- Y2Pt4PbGe [No. 164], superlattice with a 1 + 1 repeat: r²SCAN ΔEf -0.9 eV per atom
- CrNi4 [No. 87]: SCAN (remark: doubtful: it includes the strain energy of another functional's geometry) ΔEf 0.1 eV per atom
- Pt2Ni [No. 139]: GGA-PBEsol ΔEf -0.1 eV per atom
- BaPtGaSnGe [No. 39], superlattice with a 1 + 1 repeat: r²SCAN+SOC (remark: doubtful: it includes the strain energy of another functional's geometry) ΔEf -0.7 eV per atom